BaY2Si6 in P6/mmm
functional: r²SCAN
occupation n_5p per Ba atom: 5.9
mean energy of the filled barium 5p states measured from the Fermi level: -13.17 eV
occupation n_4d per Y atom: 2.2
mean energy of the filled yttrium 4d states measured from the Fermi level: -2.60 eV
occupation n_3p per Si atom: 3.0
mean energy of the filled silicon 3p states measured from the Fermi level: -4.02 eV

NaTl4I5 in Immm
functional: r2SCAN+rVV10
occupation n_6s per Tl atom: 2.0
mean energy of the filled thallium 6s states measured from the valence band edge: -4.26 eV
occupation n_6p per Tl atom: 1.0
occupation n_5p per I atom: 5.3
mean energy of the filled iodine 5p states measured from the valence band edge: -1.81 eV

Pd3Cu2Al in Cmmm
functional: r²SCAN
occupation n_4d per Pd atom: 9.4
mean energy of the filled palladium 4d states measured from the Fermi level: -3.45 eV
occupation n_3d per Cu atom: 9.8
mean energy of the filled copper 3d states measured from the Fermi level: -2.39 eV
occupation n_3p per Al atom: 2.2
mean energy of the filled aluminum 3p states measured from the Fermi level: -4.25 eV

Ni5GeTe2 in I4/mmm
functional: r2SCAN+rVV10
occupation n_3d per Ni atom: 8.9
mean energy of the filled nickel 3d states measured from the Fermi level: -2.27 eV
occupation n_4s per Ge atom: 1.5
mean energy of the filled germanium 4s states measured from the Fermi level: -10.26 eV
occupation n_4p per Ge atom: 3.2
mean energy of the filled germanium 4p states measured from the Fermi level: -5.09 eV

C12H8Cl2CoN4S2 in P-1
functional: r2SCAN+rVV10
occupation n_1s per H atom: 0.6
mean energy of the filled hydrogen 1s states measured from the valence band edge: -7.12 eV
occupation n_3p per S atom: 4.3
mean energy of the filled sulfur 3p states measured from the valence band edge: -3.06 eV
occupation n_3p per Cl atom: 5.0
mean energy of the filled chlorine 3p states measured from the valence band edge: -4.74 eV

C7H16ClNO4 in P2_1
functional: r2SCAN+rVV10
occupation n_2p per N atom: 3.6
mean energy of the filled nitrogen 2p states measured from the valence band edge: -7.12 eV
occupation n_3p per Cl atom: 5.7
mean energy of the filled chlorine 3p states measured from the valence band edge: -0.68 eV

AgGa3Al6 in Cmc21
functional: r²SCAN
occupation n_4d per Ag atom: 9.7
mean energy of the filled silver 4d states measured from the Fermi level: -5.74 eV
occupation n_4s per Ga atom: 1.1
mean energy of the filled gallium 4s states measured from the Fermi level: -5.85 eV
occupation n_4p per Ga atom: 2.0
mean energy of the filled gallium 4p states measured from the Fermi level: -3.86 eV

SrPaNbO6 in P-31c
functional: r²SCAN
occupation n_2p per O atom: 4.8
mean energy of the filled oxygen 2p states measured from the valence band edge: -1.84 eV